At the PBE level, InScAlN3 [Cm] shows a density of 4.659 g/cm³, a mean distance to the nearest neighbour of 2.000 Å, a lattice constant a of 12.40 Å, a lattice constant b of 3.391 Å, a lattice constant c of 7.958 Å and a β of the conventional cell of 103.0 °.

According to PBE, Ni3Fe [C2/m] (-0.5% biaxial strain in the (001) plane) has a lattice constant a of 8.260 Å, a lattice constant b of 2.487 Å, a lattice constant c of 4.366 Å, a density of 8.711 g/cm³, a mean distance to the nearest neighbour of 2.487 Å and a shortest distance from Fe to its first shell of neighbours of 2.487 Å.